Calculated properties

Calculations on an O atom (bonded to 1 In, 1 Ga and 1 Zn; to 1 In, 1 Ga and 2 Zn without the defect; 2.85 Å from the defect) at an O vacancy holding one H (charge -1; as H on metal; the missing O was bonded to 1 In, 1 Ga and 2 Zn; nearest metals Ga at 1.2 Å, Ga at 1.7 Å, Ga at 2.8 Å, Zn at 3.0 Å and In at 3.3 Å) in a-InGaZnO4 (cooling rate 3 K/ps) with r²SCAN (remark: such values missed their lab check; a learned potential made the glass; it may ionize in a larger cell; metals trap two of the electrons, and in HSE06 such forms are almost never as stable as charge +1) yield a ¹⁷O C_Q of 3.88 MHz and an asymmetry parameter of the nuclear quadrupole interaction of 0.66.
Calculations on an O atom (bonded to 1 In and 3 Zn at 1.87 to 2.18 Å) in a-InGaZnO (In:Ga:Zn = 1:1:2) (no defects, quench #1) with HSE06 on r2SCAN geometries (remark: such values missed their lab check; a learned potential made the glass) yield a ¹⁷O C_Q of -3.29 MHz.
With HSE06 on r2SCAN geometries, we obtain for an O atom (bonded to 3 Zn; 2.72 Å from the defect) at an O vacancy (charge +2; the missing O was bonded to 1 In, 1 Ga and 1 Zn; nearest metals Ga at 2.3 Å, Zn at 2.4 Å, In at 2.5 Å, Ga at 2.7 Å and Zn at 3.2 Å) in a-InGaZnO (In:Ga:Zn = 1:3:6) (remark: such values missed their lab check; a learned potential made the glass) a ¹⁷O C_Q of 4.64 MHz.